Within r2SCAN meta-GGA, MgSc4Al6O16 (P2/c, No. 13) is found to have a formation energy from the elements of -3.45 eV/atom.
Within RPBE, the (001) surface of Mg2RhAgSb2 (P-42m, No. 111) is found to have a DFT (RPBE) adsorption energy for H* of 0.19 eV.
Within r2SCAN+rVV10, the (101) surface of Li3TlTiSe4 (Pnma, No. 62) is found to have a surface energy per unit area of 0.29 J m⁻².
Within r2SCAN meta-GGA, a neutral Cd-site vacancy in HgCdOSe (Pca21, No. 29) is found to have a vacancy-induced Δμ_tot of 0.00 μB.
Within r2SCAN0, Sr16Hf15TeO48 (P1, No. 1) is found to have a formation energy from the elements of -3.57 eV/atom.
Within r2SCAN+rVV10, Ca4PrTb3Al4Te16 (P-1) is found to have a mean atomic volume of 35.3 Å³ per atom.
Within r2SCAN+rVV10, RbGa3Te4 (Cm, No. 8) is found to have a calculated band-gap energy of 0.92 eV.
NbO2Br (P4/n, No. 85) was studied in r2SCAN meta-GGA, where its bulk modulus K equals 32 GPa.